DFT results

Within r2SCAN+rVV10, perovskite SrZrO3 with 2 substitutional Nd_Sr and 1 V_Sr in 8 formula units (lowest in energy of the configurations tested, no applied stress, space group Pm) (remark: not checked against measurements) is found to have a largest O displacement magnitude u_max from ideal positions of 0.59 Å. rutile TiO2 with 1 Ti replaced by Y and 1 by P in a supercell of 16 formula units (lowest-energy configuration found, zero stress, space group P1) was studied in r2SCAN+rVV10 (remark: not checked against measurements; the rutile cell can't hold a distortion that may lower it), where its largest O displacement magnitude u_max from ideal positions equals 0.78 Å. Within r2SCAN+rVV10, anatase TiO2 with 1 Ga for Ti and 1 Sb for Ti in 16 formula units (lowest arrangement found, stress-free, space group Pm) (remark: not checked against measurements) is found to have a largest O displacement magnitude u_max from ideal positions of 0.04 Å.